Calculated properties

Compound	Space group	Method	Result	experiment
Li2TiMoO6	R3, no. 146	r2SCAN+rVV10	theoretical density 4.26 g/cc; energy above the convex hull of competing phases 31 meV/atom; crystal binding energy relative to isolated atoms 5.74 eV/atom	-
Th2TlC2Te2	P21/c, no. 14	r2SCAN+rVV10	theoretical density 8.56 g/cc; energy above the convex hull of competing phases 31 meV/atom; crystal binding energy relative to isolated atoms 5.90 eV/atom; DOS(EF) 0.15 per eV per atom	-
La2Sb3Te	P-4m2, no. 115	r2SCAN+rVV10	theoretical density 6.88 g/cc; crystal binding energy relative to isolated atoms 4.21 eV/atom; DOS(EF) 0.67 per eV per atom	-
RbBF4 (rubidium fluoroborate)	P-43m, no. 215	DFT (r2SCAN)	theoretical density 2.98 g/cc; energy above the convex hull of competing phases 18 meV/atom	-
ThRh2	P63/mmc, no. 194	DFT (PBE)	theoretical density 12.60 g/cc; energy above the convex hull of competing phases 12 meV/atom; crystal binding energy relative to isolated atoms 6.71 eV/atom; DOS(EF) 0.24 per eV per atom	-
KHgF3	Pmma, no. 51	DFT (r2SCAN)	theoretical density 5.97 g/cc; crystal binding energy relative to isolated atoms 2.97 eV/atom	-
LaIrSn	P-62m, no. 189	DFT (PBE)	theoretical density 10.66 g/cc; energy above the convex hull of competing phases -80 meV/atom; crystal binding energy relative to isolated atoms 5.72 eV/atom; DOS(EF) 0.75 per eV per atom	-
K2SnO3 (potassium metastannate)	Pnma, no. 62	DFT (r2SCAN)	theoretical density 3.88 g/cc; energy above the convex hull of competing phases -22 meV/atom; crystal binding energy relative to isolated atoms 4.03 eV/atom	density 3.83 g/cm³ (X-ray density, X-ray diffraction)
Sc4Al8H	Amm2, no. 38	DFT (r2SCAN)	theoretical density 3.03 g/cc; crystal binding energy relative to isolated atoms 4.10 eV/atom; DOS(EF) 0.462 per eV per atom	-
hcp rhenium	P63/mmc, no. 194	DFT (r2SCAN)	theoretical density 21.03 g/cc; energy above the convex hull of competing phases 0 meV/atom; DOS(EF) 0.75 per eV per atom	density 21.03 g/cm³ (293 K)
NaTa(BO3)2	R-3, no. 148	DFT (r2SCAN)	theoretical density 4.90 g/cc; energy above the convex hull of competing phases 16 meV/atom; crystal binding energy relative to isolated atoms 6.55 eV/atom	-
TiNb3Cu2	P4mm, no. 99	DFT (r2SCAN)	theoretical density 7.95 g/cc; crystal binding energy relative to isolated atoms 5.29 eV/atom; DOS(EF) 0.834 per eV per atom	-
Cu3I2Cl	C2/m	r2SCAN+rVV10	theoretical density 5.45 g/cc; crystal binding energy relative to isolated atoms 3.07 eV/atom	-
Cs3Y2Cu3Br12	P1, no. 1	r2SCAN+rVV10	theoretical density 4.24 g/cc; energy above the convex hull of competing phases 70 meV/atom; crystal binding energy relative to isolated atoms 3.62 eV/atom	-
TmCuO2	P63/mmc, no. 194	DFT (r2SCAN)	theoretical density 7.56 g/cc; energy above the convex hull of competing phases 25 meV/atom	-
SbPO4 (antimony orthophosphate)	C2/c, no. 15	DFT (r2SCAN)	theoretical density 4.98 g/cc; energy above the convex hull of competing phases 124 meV/atom; crystal binding energy relative to isolated atoms 4.78 eV/atom	SbPO4 (P21/m): density 4.45 g/cm³ (X-ray density)